Calculated properties

Task: estimate the r2SCAN+rVV10 result for BeZnGe2As4 (I-42m).
Answer: E_surf of the energetically most favourable (001) termination 0.623 J m⁻²

Task: estimate the r2SCAN+rVV10 result for AgSbSe3 (Pnma).
Answer: mean atomic volume 27 Å3/atom

Task: estimate the r2SCAN+rVV10 result for 1T-Sc2CCl2.
Answer: calculated density 3.18 g/cm^3, energy above the convex hull of competing phases -58 meV atom⁻¹ and E_coh 5.63 eV per atom

Task: estimate the HSE06 hybrid DFT result for cubic CrN.
Answer: calculated E_gap 1.5 eV

Task: estimate the RPBE result for the NaCl-type LaSb (100) surface.
Answer: adsorption energy of atomic chlorine at the GGA-RPBE level -0.74 eV

Task: estimate the HSE06 hybrid DFT result for K2ZnTiO4 (Pca21).
Answer: mean atomic volume 16 Å3/atom

Q: What does DFT (PBEsol) give for a (211)-oriented surface of yttrium magnesium germanide (Y2MgGe2) (P4/mbm)?
A: The surface energy per unit area is 1.3 J m⁻².

Q: What does r2SCAN meta-GGA give for the (021) surface of Cu2MgO3 (Pmmn)?
A: The surface energy per unit area is 0.9 J m⁻².

Q: What does r2SCAN meta-GGA give for zinc-blende BePo (F-43m)?
A: The high-frequency dielectric constant ε∞ (r2SCAN) is 8.37.

Q: What does r2SCAN+U give for a neutral O vacancy in MnSiO3 (C2/c) (O-rich)?
A: The E_f is 5.8 eV.

Q: What does r2SCAN meta-GGA give for Mg3Hf2Ni2 (Cmmm)?
A: The bulk elastic modulus is 71 GPa.

Task: estimate the HSE06 hybrid DFT result for Zn4SeS3 (P-43m).
Answer: calculated E_gap 3.0 eV